DFT results

1. Sc3AgGa2 (P4/mmm, tetragonal): GAM formation energy -0.45 eV per atom
2. NbCo2Ni (P4/mmm, tetragonal): r2SCAN+rVV10 formation energy -0.12 eV per atom
3. HfSnSe3Te (P3m1, trigonal): HSE06+D3(BJ) formation energy -0.85 eV per atom
4. MgGePAs (I212121, orthorhombic): MS2 (remark: doubtful: it includes the strain energy of another functional's geometry) formation energy -0.35 eV per atom
5. RbLiSeO4 (F-43m, cubic): WC formation energy -1.41 eV per atom
6. TeO2 (Ima2, orthorhombic): N12 formation energy -1.05 eV per atom; vs expt.: TeO2 (P41212): formation enthalpy = -77.1 kcal/mol (298 K)
7. RbKCaH4 (I4mm): r2SCAN+D3(BJ) formation energy -0.46 eV per atom
8. RuIrAu2 (I-4m2, tetragonal): SevenNet-0 (machine-learned potential) formation energy 0.46 eV per atom
9. Ru2B (Pnnm, orthorhombic): PET-MAD-S 1.6 (machine-learned potential) formation energy 0.01 eV per atom
10. Sr2PtGe (Amm2, orthorhombic): DFT-PBEsol formation energy -0.72 eV per atom
11. NbTa2Mo6 (P-31m, trigonal): DFT-PBEsol formation energy -0.11 eV per atom
12. Ca2Pd3In (R-3m, rhombohedral): AM05 (remark: doubtful: it includes the strain energy of another functional's geometry) formation energy -0.69 eV per atom